{"compound": "α-cristobalite SiO2(101) with 4.9 single silanols per nm²", "system": "reaction Mg-O-H* + SiMe3(NMe2) → Mg-O-SiMe3* + HNMe2 (next cycle's ligand exchange; following O-H* + MgCp2 → O-Mg(C5H5)* + CpH and then O-Mg(C5H5)* + H2O → O-Mg(OH)* + CpH; the grafted Mg is bonded to two O and one OH of the surface), 1.63 nm² cell", "method": "HSE06-D3(BJ)//r²SCAN+rVV10", "remark": "not checked against measurements; the reference surface relaxed to a lower form; the starting fragment isn't quite the equation's", "initial-state adsorption energy ΔE_ads (negative if energetically favourable) [eV]": -1.06}